| compound | case | theory | Voronoi spin population of the atom [electrons] |
|---|---|---|---|
| α-Al2O3 | Mn_{Al}, charge +1, spin 3/2, about C3 symmetry, nucleus: Al with 6 O at 1.85 to 1.97 Å, 3.49 Å from the atom with the most spin, mean of 3 alike | HSE06 | 0.001 |